| Formula | Space group | Theory | Result |
|---|---|---|---|
| In4Ag3Sr | P4/mmm | r2SCAN meta-GGA | interband ε2 (3 eV) 7.8; interband ε2 (5 eV) 2.8 |
| CrBaSe3 | C222_1 | r2SCAN+rVV10 | electrons per atom (filled shells, Ba 5p) 6.0; band centre from the Fermi level (filled shells, Ba 5p) -12.94 eV; electrons per atom (filled shells, Cr 3d) 4.8; band centre from the Fermi level (filled shells, Cr 3d) -2.08 eV; electrons per atom (filled shells, Se 4p) 4.8; band centre from the Fermi level (filled shells, Se 4p) -2.44 eV |